First-principles data

ScZrRuPt (#216), (001) biaxial strain, ε = +1% | DFT-HSE06 | theoretical bandgap energy 0.00 eV
NbW2 (#12) | DFT-r2SCAN | softest optical mode frequency at q = 0 (negative if unstable) 153.4 1/cm
BaRaTe6 (#81) | PET-MAD-S 1.6 (machine-learned potential) | bulk elastic modulus 24 GPa
BaFeRhP2 (I-4m2), +1% uniaxial strain along [001] | EV93 | DOS within ~0.2 eV of EF 0.371 states/eV per atom
SrCuAs (#194) | DFT-r2SCAN | C44 39.13 GPa | isotropic Poisson ratio (VRH) 0.211 | polycrystalline longitudinal sound velocity 4.742 km s⁻¹ | polycrystalline shear wave velocity 2.869 km s⁻¹ | ΘD (elastic) 335.1 K
YAl2CNO (#166) | DFT (LDA) | mean atomic volume 11.9 Å³ per atom
Al2B3N4Sb (#44) | DFT-r2SCAN | mean atomic volume 10.7 Å³ per atom
Pb4CGe3 (#115), +3% biaxial strain parallel to (001), zero out-of-plane strain | DFT-HSE06 | DOS within ~0.2 eV of EF 0.244 states/eV per atom | total energy per atom referenced to zero strain 16.62 meV per atom | direction-averaged in-plane stress σip (positive for tension) 2.917 GPa
ordered MgS0.5Te0.5 (#156), 4 GPa | DFT-HSE06 | theoretical bandgap energy 2.51 eV
CaMgAgY (#216) | PET-OMat-S (machine-learned potential) | bulk elastic modulus 39 GPa
Cu9Sn2Rh (#71) | DFT-HSE06 | mean atomic volume 13.8 Å³ per atom
orthorhombic nickel monosilicide (#62), (001) biaxial strain, ε = +1.5% | BEEF-vdW | theoretical bandgap energy 0.00 eV; vs experiment: unstrained NiSi (Pnma): band gap 0 eV (metallic, no gap)
Na3MnH6 (#148) | DFT-PBEsol (remark: doubtful: the cell is unstable against strain in DFT) | C11 -27.88 GPa | C12 111.2 GPa | C13 21.23 GPa | C33 64.91 GPa | C44 -307.6 GPa
RbTlS5 (#8) | DFT-PBEsol (remark: without LO-TO splitting) | highest-frequency Γ mode without LO–TO splitting 476 1/cm
Hf3N2 (#166), fixed Ti3N2 cell | MS-PBEl | DOS within ~0.2 eV of EF 0.334 states/eV per atom
Ga2AlAsSb2 (P3m1) | DFT-HSE06 (remark: without LO-TO splitting) | highest-frequency Γ mode without LO–TO splitting 337 1/cm